* MoSnBaO6 (No. 149): r2SCAN enthalpy of formation -2.30 eV per atom
* AlV2 (No. 139): r2SCAN enthalpy of formation -0.23 eV per atom
* WCrMn2O6 (No. 1): r²SCAN+U enthalpy of formation -2.14 eV per atom
* K3Mn5Al2Ge2O18 (P21): r²SCAN+rVV10 enthalpy of formation -2.27 eV per atom
* GaNi3P3 (No. 44): r²SCAN+rVV10 enthalpy of formation -0.46 eV per atom
* OsRe4WC3 (No. 36): r2SCAN enthalpy of formation -0.03 eV per atom
* copper(I) orthovanadate (No. 121): r2SCAN enthalpy of formation -1.35 eV per atom
* Ga5Ru6Cr (No. 71): r2SCAN enthalpy of formation -0.30 eV per atom
* Li2Zn6FeAlO8(CO3)2 (Pc): r²SCAN+U enthalpy of formation -1.91 eV per atom
* NiBaTe3 (No. 2): r2SCAN enthalpy of formation -0.82 eV per atom
* YBiCo2Se5 (Cm): r²SCAN+rVV10 enthalpy of formation -0.77 eV per atom
* Al2TeS4 (No. 87): r²SCAN+rVV10 enthalpy of formation -0.87 eV per atom
* Sn3Co2Fe6Ti3Hf2 (No. 166): r2SCAN enthalpy of formation -0.17 eV per atom
* CrMnOF2 (No. 4): r²SCAN+U enthalpy of formation -2.48 eV per atom
* MgCr2ZrTe5 (C2/m): r²SCAN+rVV10 enthalpy of formation -0.72 eV per atom
* BaLa5Ga3 (Pnma): r2SCAN enthalpy of formation -0.46 eV per atom
* TiGe5 (No. 12): r2SCAN enthalpy of formation -0.14 eV per atom
* Ag4Ca3Si3 (No. 8): r2SCAN enthalpy of formation -0.38 eV per atom
* Al2MgSiC3 (No. 62): r2SCAN enthalpy of formation -0.18 eV per atom
* SrLiAs (No. 62): r²SCAN+rVV10 enthalpy of formation -1.22 eV per atom
* NbGe5 (Pmma): r2SCAN enthalpy of formation 0.17 eV per atom
* CuTiSbS4 (Pnma): r²SCAN+rVV10 enthalpy of formation -0.84 eV per atom
* TiFeSi (Pnma): PBEsol enthalpy of formation -0.80 eV per atom
* AgNaO2 (No. 12): r2SCAN enthalpy of formation -0.79 eV per atom
* Mo7NbSi16 (No. 123): r2SCAN enthalpy of formation -0.46 eV per atom
* Cu5C2S (No. 143): r2SCAN enthalpy of formation -0.01 eV per atom
* IrSiP (No. 31): r2SCAN enthalpy of formation -0.64 eV per atom
* Ti5AgLi12Si6O29 (No. 35): r2SCAN enthalpy of formation -2.80 eV per atom
* Ti4CO2 (R-3m): r²SCAN+rVV10 enthalpy of formation -1.95 eV per atom
* Zn2AuSbO6 (Pbam): r²SCAN+rVV10 enthalpy of formation -1.27 eV per atom
* Nb3SrNaTe3O18 (No. 164): PBEsol enthalpy of formation -1.88 eV per atom
* Zn3Mn2Sb4 (No. 115): r²SCAN+rVV10 enthalpy of formation 0.06 eV per atom